Calculated properties

Task: estimate the r2SCAN result for the recoil ejection of MoCl2 from the surface of surface obtained by adding 4.8 Cl atoms per nm² to bare Mo(110) (kick along the outward normal to the group MoCl2 as a whole with ligands that it shared with its neighbours, which has 10 Mo-Mo and 4 Cl-Mo bonds to the surface and whose Mo lies 1.82 Å below the highest atom, 0.84 nm² cell at 0 K).
Answer: mean length of the Mo-Mo bonds anchoring it to the surface, before the kick 2.92 angstrom, ⟨d(Cl-Mo)⟩ to the surface before the kick 2.52 angstrom, mean Mo–Cl bond distance within the group prior to the kick 2.63 angstrom, total QTAIM charge of the group prior to recoil -0.95 e, atoms-in-molecules (AIM) charge on the kicked Mo before the impulse 0.25 e and mean Bader charge on the bonded Mo neighbors before the kick 0.11 e